Calculated properties

| Compound | Case | Method | Activation barrier from the separately adsorbed reactants [eV] |
|---|---|---|---|
| reaction MoO2(acac)2* + O* → MoO2(CH3C(O)CC(CH3)O)(acac)* + OH* on Mo(110) | acac: acetylacetonate | RPBE//rev-vdW-DF2 | 1.25 |